Simulation summary

According to r2SCAN+rVV10, the sodium mercury iodide Na$_2$HgI$_4$ in #227 has a V/N of 37.2 Å3/atom.

According to r2SCAN+rVV10, the cesium iron sulfide Cs$_3$Fe$_2$S$_4$ in #62 has a V/N of 29.6 Å3/atom.

According to r2SCAN+rVV10, the potassium sodium thallium bromide K$_2$NaTlBr$_4$ in #10 has a V/N of 33.2 Å3/atom.

According to DFT-r2SCAN, the Sr-La-Rh compound SrLa$_2$Rh$_2$ in #12 has a V/N of 31.1 Å3/atom.

According to DFT-r2SCAN, the V-Ni-Al compound V$_{12}$NiAl$_3$ in #47 has a V/N of 13.3 Å3/atom.

According to DFT-r2SCAN, K$_2$NbTe$_3$O$_{12}$ in #166 has a V/N of 15.1 Å3/atom.

At the r2SCAN+rVV10 level, Ce$_4$C$_2$I$_2$Br$_3$ in #12 shows a V/N of 29.0 Å3/atom.

According to DFT-r2SCAN, the Y-Pt-Au compound Y$_2$PtAu in #11 has a V/N of 22.9 Å3/atom.

At the DFT-r2SCAN level, the nickel aluminum germanide Ni$_9$AlGe$_2$ in #123 shows a V/N of 11.0 Å3/atom.

According to r2SCAN+rVV10, PuHCl$_3$ in #2 has a V/N of 23.2 Å3/atom.

At the r2SCAN+rVV10 level, C$_9$H$_{13}$Cl$_2$CoNS$_2$ in #2 shows a V/N of 10.8 Å3/atom.

At the r2SCAN+rVV10 level, the ruthenium tin antimonide RuSnSb$_6$ in #12 shows a V/N of 28.6 Å3/atom.